DFT results

PbSO3 in P21/m was studied in DFT-HSE06, where its calculated bandgap equals 4.4 eV.
K2HfI6 in Fm-3m was studied in an optimally tuned hybrid with spin-orbit coupling, where its calculated bandgap equals 3.9 eV.